{"compound": "YLa5O9", "space_group": "P3m1", "method": "r2SCAN+rVV10", "remark": "doubtful", "average electron effective mass [mₑ]": 1.38}
{"compound": "InLuC3N6", "space_group": "R3", "method": "TPSSh", "mean atomic volume [Å3/atom]": 14.5}
{"compound": "InCaAsO", "space_group": "P63mc", "method": "r2SCAN meta-GGA", "crystallographic density Dx [g/cm3]": 4.792, "mean distance to the closest neighbouring atom [Å]": 2.292, "cell parameter a [Å]": 4.048, "lattice constant c [Å]": 12.00, "mean first-shell distance ⟨R⟩ for the In site [Å]": 2.091}
{"compound": "Ga2InTeSe2", "space_group": "P3m1", "method": "HSE06+D3(BJ)", "theoretical band gap [eV]": 0.91}